Computed values

crystal; symmetry; functional; formation energy from the elements [eV atom⁻¹]
AlBS3; Cc, monoclinic; DFT (r2SCAN); -0.77